Calculated properties

1. am-InGaZnO4, Zn atom (bonded to 4 O; 2.61 Å from the defect) at interstitial H (charge -1; as a hydroxyl; nearest metals Zn at 2.4 Å, Zn at 2.6 Å, In at 2.8 Å, In at 2.8 Å and In at 2.9 Å): LAK on r2SCAN geometries (remark: such values missed their lab check; a learned potential made the glass; it may ionize in a larger cell; metals trap two of the electrons, and in HSE06 such forms are almost never as stable as charge +1) C_Q(⁶⁷Zn) 20.7 MHz